Simulation summary

* Co1 Pd1 Pt4 (No. 47): DFT-PBEsol density of states within about 0.2 eV of the Fermi level 1.435 states/eV per atom, spin polarisation near the Fermi level -18.13 %, largest spin moment on one atom 1.944 μB, magnetocrystalline anisotropy (positive for an easy axis) -0.046 meV/atom, magnetocrystalline anisotropy per volume (positive for an easy axis) -0.513 MJ/m³, orbital moment of the most magnetic element 0.029 μB